Computed values

We ran r2SCAN+rVV10 on an O dangling bond (backed by one Hf) with added H near the interface of amorphous HfO2 on monolayer WSe2 (1.3 Å into the amorphous HfO2 from interface 1) (remark: one site in one model; a lower structure may be missing; not checked against measurements) and found that its E_b(H) at constant q = 0 (vs. free H atom, E_b > 0 means bound) is 5.44 eV, its binding energy (positive if bound) relative to a free H atom (Fermi level at the VBM of monolayer WSe2) is 5.05 eV, its binding energy (positive if bound) relative to a free H atom (Fermi level at mid-gap of monolayer WSe2) is 4.35 eV and its binding energy (positive if bound) relative to a free H atom (Fermi level at the CBM of monolayer WSe2) is 3.65 eV.